DFT results

MnPt$_4$Zn$_3$ [I4/mmm] by r2SCAN meta-GGA -> absolute local spin moment on Mn including SOC 4.02 μ_B